Within r²SCAN+D3(BJ)-ATM, Mg_Zn in intermetallic Ag3Zn2Al6 (space group No. 166) (substituted fraction x = 1/8) is found to have a substitutional energy of -0.1 eV.
P substituting for O (next to 2 Ru) in Ba3ZrRu2O9 (space group P63/mmc) (1 in 18) was studied in DFT-HSE06 (remark: doubtful: the cells may differ in a second way, such as a distortion that only some of them made, so their differences needn't come from the stated change), where its substitutional energy equals 3.9 eV.
P_S in cesium copper sulfide (CsCuS) (space group No. 63) (substituted fraction x = 1/12) was studied in SOGGA (remark: doubtful: it includes the strain energy of another functional's geometry), where its substitutional energy equals 2.3 eV.
Ru_Co in a sheet of CoO2 (cobalt(IV) oxide) (substituted fraction x = 1/12) was studied in r²SCAN+rVV10, where its substitutional energy equals -0.3 eV.
As_Te in Na3TeH (space group No. 194) (substituted fraction x = 1/6) was studied in DFT-PBEsol, where its substitutional energy equals 2.5 eV.
Within r²SCAN+rVV10, W substituting for Zr in YZrCo2 (space group P4/mmm) (1 in 8) is found to have a substitutional energy of 1.4 eV.
Within SevenNet-l3i5 (machine-learned potential), C_N (next to 6 Ti) in hafnium titanium nitride (HfTi2N3) (space group No. 129) (substituted fraction x = 1/24) is found to have a substitutional energy of 1.4 eV.
Within DFT-r2SCAN, Si_Al (site 1 of 5) in scandium aluminum nitride (ScAl5N6) (space group No. 156) (substituted fraction x = 1/20) is found to have a substitutional energy of 2.0 eV.